Computed values

Task: estimate the HSE06 hybrid DFT result for the N_O defect near the Al2O3-on-Al0.25Ga0.75N(0001) interface (depth 4.5 Å in a-Al2O3 from interface 2 with the N face (000-1) of Al0.25Ga0.75N, site with 3 Al neighbours) (remark: one site in one model; this method missed its lab check).
Answer: isotropic 14N hyperfine splitting constant of the atom bearing the most spin density, in the +1 charge state 20.7 MHz

Q: What does HSE06 hybrid DFT give for an N dangling bond (backed by two Si) near the interface of Si3N4 on GaN(1-100) (distance from interface 1 into the amorphous Si3N4: 1.5 Å) (remark: one site in one model; this method missed its lab check)?
A: The isotropic 14N hyperfine splitting constant of the atom bearing the most spin density, in the 0 charge state is 23.2 MHz.

Q: What does HSE06 hybrid DFT give for an O vacancy with added NH near the interface of amorphous La2O3 on amorphous SiO2 (1.8 Å into the amorphous La2O3 from interface 1) (remark: one site in one model; this method missed its lab check)?
A: The isotropic 14N hyperfine splitting constant of the atom bearing the most spin density, in the +1 charge state is 23.6 MHz.

Q: What does HSE06 hybrid DFT give for O-site N with added F close to the a-SiO2/a-InGaZnO4 interface (distance from interface 1 into the amorphous InGaZnO4: 6.5 Å) (remark: one site in one model; this method missed its lab check)?
A: The isotropic 14N hyperfine splitting constant of the atom bearing the most spin density, in the +3 charge state is 48.8 MHz.

Task: estimate the HSE06 hybrid DFT result for the N_O defect near the Al2O3-on-GaN(0001) interface (depth 1.8 Å in a-Al2O3 from interface 2 with the N face (000-1) of GaN, site with 3 Al neighbours) (remark: one site in one model; this method missed its lab check).
Answer: isotropic 14N hyperfine splitting constant of the atom bearing the most spin density, in the 0 charge state 24.5 MHz

Task: estimate the HSE06 hybrid DFT result for an O vacancy with added N near the interface of amorphous Al2O3 on ZnO(11-20) (0.5 Å into the amorphous Al2O3 from interface 1) (remark: one site in one model; this method missed its lab check).
Answer: isotropic 14N hyperfine splitting constant of the atom bearing the most spin density, in the +3 charge state 21.9 MHz

Q: What does HSE06 hybrid DFT give for an O vacancy with 2 N in place of 2 O beside it near the interface of Al2SiO5 on GaN(0001) (0.8 Å into the amorphous Al2SiO5 from interface 1, the Ga face, (0001), of GaN against Al2SiO5) (remark: one site in one model; its depth differs with its charge; this method missed its lab check)?
A: The isotropic 14N hyperfine splitting constant of the atom bearing the most spin density, in the +1 charge state is 26.4 MHz.

Q: What does HSE06 hybrid DFT give for an Al vacancy in the near-interface region of Si3N4 on polar-face Al0.25Ga0.75N (Al0.25Ga0.75N (000-1) N-face against Si3N4, interface 2, 3.9 Å into Al0.25Ga0.75N, site bonded to 4 N) (remark: one site in one model; this method missed its lab check)?
A: The isotropic 14N hyperfine splitting constant of the atom bearing the most spin density, in the -2 charge state is 33.4 MHz.